Simulation summary

With RPBE//rev-vdW-DF2, we obtain for RuH(PF3)4* dissociation to Ru(PF3)4* + H* over the Ru/Si-terminated CsCl-type RuSi(110) slab (remark: only an estimate, as no saddle converged) an activation energy from the adsorbed reactant of 0.83 eV.
Calculations on Ru adatom on a free-standing 1H-WSe2 monolayer with two neighbouring V_Se2 column vacancies, top and bottom Se missing in each (adatom at its adsorption site, supercell with 77 sheet atoms) with HSE06+rVV10 on r2SCAN+rVV10 geometries yield a HOMO energy relative to the vacuum level on the atom's side of -5.31 eV and an energy of the lowest unoccupied state referenced to the atom-side vacuum level of -4.33 eV.
Calculations on the reaction cyclo[C(CF3)CHC(CF3)OSiHO]* → SiHOC(CF3)(CHC(CF3)(O))* on Cu(111) with r2SCAN+rVV10//rev-vdW-DF2 (remark: the same calculation in rev-vdW-DF2 missed its lab check) yield an activation energy from the adsorbed reactant of 0.94 eV.
With HSE06, we obtain for interstitial Ta in diamond cubic Si (space group Fd-3m) (charge 0, spin 1/2, about C3v symmetry, nucleus: Si with 4 Si at 2.32 to 2.40 Å and 1 Ta at 2.52 Å, 2.52 Å from the atom with the most spin) (remark: sensitive to the k-mesh) a site spin magnetisation (Voronoi-cell integration) of 0.018 electrons, an atomic s spin population ρs (PAW sphere) of -0.003 electrons, a p contribution to the site's PAW-sphere spin magnetisation of -0.013 electrons and an integrated d spin density inside the atomic PAW sphere of 0.014 electrons.